DFT results

PtPd3CuAl3 [P4mm], -1.2% biaxial strain in the (100) plane; DFT-r2SCAN (remark: doubtful); energy relative to the unstrained cell 0.259 meV/atom
beta-lutetium borate, +2% biaxial strain in the (0001) plane, other dimensions held; DFT-r2SCAN (remark: doubtful); energy relative to the unstrained cell 10.13 meV/atom
CsO3Cl [R3m], +1.5% biaxial strain in the (11-20) plane; PBE+D3(BJ); energy relative to the unstrained cell 0.823 meV/atom; mean in-plane stress, positive in tension 0.408 GPa
Zr3Ti4N7 [Immm], -2% biaxial strain in the (100) plane; PET-OMat-S (machine-learned potential); energy relative to the unstrained cell 13.51 meV/atom; mean in-plane stress, positive in tension -10.38 GPa
Na2Hf3Cl8 [R3m], +1.5% biaxial strain in the (11-20) plane; DFT-PBEsol; energy relative to the unstrained cell 1.669 meV/atom; mean in-plane stress, positive in tension 0.949 GPa
Ge2SiN4 [R3m], +1.5% biaxial strain in the (0001) plane; DFT-PBE (remark: doubtful); energy relative to the unstrained cell 7.939 meV/atom
Sn3GeSi2N8 [Pm], -0.75% biaxial strain in the (100) plane; PET-OMAD-S+D3(BJ) (machine-learned potential); energy relative to the unstrained cell 1.306 meV/atom; mean in-plane stress, positive in tension -2.147 GPa
cadmium germanium arsenide [Aem2], -0.8% biaxial strain in the (100) plane; DFT-PBEsol; energy relative to the unstrained cell 1.176 meV/atom; mean in-plane stress, positive in tension -0.885 GPa
tetragonal Ruddlesden-Popper Sr3Hf2O7, -2.4% uniaxial strain along [110]; CHGNet 0.3.0 (machine-learned potential); energy relative to the unstrained cell 3.731 meV/atom; uniaxial stress, positive in tension -3.498 GPa
Li2NbBiO6 [R3], -1% biaxial strain in the (0001) plane; DFT-PBEsol; energy relative to the unstrained cell 2.097 meV/atom; mean in-plane stress, positive in tension -2.447 GPa
WMoSe2Te2 [P3m1], +3% biaxial strain in the (0001) plane, other dimensions held; rev-vdW-DF2 (remark: doubtful); energy relative to the unstrained cell 21.88 meV/atom
HZO [Pmmn], +0.8% biaxial strain in the (001) plane; PET-OMat-S (machine-learned potential); energy relative to the unstrained cell 2.490 meV/atom; mean in-plane stress, positive in tension 4.317 GPa
NiWNb2Mo4 [P4/mmm], +1.5% biaxial strain in the (001) plane; PET-MAD-S 1.6 (machine-learned potential); energy relative to the unstrained cell 6.275 meV/atom; mean in-plane stress, positive in tension 4.188 GPa
wurtzite magnesium sulfide, -0.8% biaxial strain in the (0001) plane; DFT-PBE; energy relative to the unstrained cell 0.978 meV/atom; mean in-plane stress, positive in tension -0.740 GPa
BaSrZr2O6 [P4/mmm], +1.2% biaxial strain in the (001) plane; PET-OMAD-S (machine-learned potential); energy relative to the unstrained cell 4.371 meV/atom; mean in-plane stress, positive in tension 3.977 GPa
GeSi13 [R3m], -1% uniaxial strain along [1-100]; MACE-MPA-0 (machine-learned potential); energy relative to the unstrained cell 0.804 meV/atom; uniaxial stress, positive in tension -1.262 GPa
wurtzite AlSb [P63mc], +2.4% biaxial strain in the (0001) plane, other dimensions held; MACE-MPA-0 (machine-learned potential); energy relative to the unstrained cell 12.47 meV/atom; mean in-plane stress, positive in tension 2.613 GPa
HfTi3O8 [C2/m], +3.6% biaxial strain in the (001) plane; GFN1-xTB (tight binding); energy relative to the unstrained cell 18.57 meV/atom; mean in-plane stress, positive in tension 8.378 GPa
bismuth telluride, ultrathin sheet, +1% biaxial strain in its plane; SCAN; energy relative to the unstrained cell 1.130 meV/atom; mean in-plane stress, positive in tension 0.725 N/m
corundum-type Ti2O3 [R-3c], +1% biaxial strain in the (0001) plane; DFT-PBEsol; energy relative to the unstrained cell 1.810 meV/atom; mean in-plane stress, positive in tension 3.424 GPa
Rb2PdF6 [Fm-3m], -3% biaxial strain in the (001) plane; SevenNet-l3i5 (machine-learned potential); energy relative to the unstrained cell 2.836 meV/atom; mean in-plane stress, positive in tension -0.859 GPa
CdZn5S3Se3 [Cm], +3% biaxial strain in the (100) plane; Stillinger-Weber (force field); energy relative to the unstrained cell 18.30 meV/atom; mean in-plane stress, positive in tension 4.270 GPa
high quartz (silica), +3% biaxial strain in the (11-20) plane, other dimensions held; PET-OMat-S (machine-learned potential); energy relative to the unstrained cell 23.73 meV/atom; mean in-plane stress, positive in tension 8.640 GPa
Si2AsP, ultrathin sheet, +4% biaxial strain in its plane; DFT-PBE; energy relative to the unstrained cell 28.87 meV/atom; mean in-plane stress, positive in tension 3.454 N/m
AgCuCl2 [P3m1], +3.6% biaxial strain in the (0001) plane, other dimensions held; GFN1-xTB (tight binding); energy relative to the unstrained cell 17.03 meV/atom; mean in-plane stress, positive in tension 3.008 GPa
HfZr3O8 [C222], +1.5% biaxial strain in the (100) plane; MACE-MPA-0 (machine-learned potential); energy relative to the unstrained cell 3.582 meV/atom; mean in-plane stress, positive in tension 2.561 GPa
YInN2 [P4/mmm], -1% uniaxial strain along [110]; PET-MAD-S 1.6 (machine-learned potential); energy relative to the unstrained cell 1.084 meV/atom; uniaxial stress, positive in tension -2.601 GPa
Ta5NbN6 [Imm2], -0.8% biaxial strain in the (001) plane; PET-OMat-S (machine-learned potential); energy relative to the unstrained cell 2.819 meV/atom; mean in-plane stress, positive in tension -4.923 GPa
Ba2ZrTiO6 [P4/mmm], +2.4% uniaxial strain along [110], other dimensions held; MACE-MPA-0+D3(BJ) (machine-learned potential); energy relative to the unstrained cell 6.979 meV/atom; uniaxial stress, positive in tension 6.485 GPa
MgZn5O6 [Cm], +1.6% biaxial strain in the (001) plane, other dimensions held; rigid-ion Morse (force field); energy relative to the unstrained cell 5.601 meV/atom; mean in-plane stress, positive in tension 4.629 GPa
CdZn3O4 [Cm], +3.6% biaxial strain in the (001) plane, other dimensions held; PBEsol+D3; energy relative to the unstrained cell 27.09 meV/atom; mean in-plane stress, positive in tension 8.742 GPa
Mg2CdO3 [C2/m], -1.5% biaxial strain in the (100) plane; PET-OMAD-S (machine-learned potential); energy relative to the unstrained cell 4.208 meV/atom; mean in-plane stress, positive in tension -4.360 GPa